Computed values

Mo<sub>3</sub>S<sub>5</sub>Se (P3m1, trigonal) by r²SCAN+D3(BJ) → hole effective mass (harmonic mean over directions) 0.864 mₑ
Al<sub>6</sub>CuGe<sub>2</sub> (P-62m, hexagonal) by HISS → computed band-gap energy 0.00 eV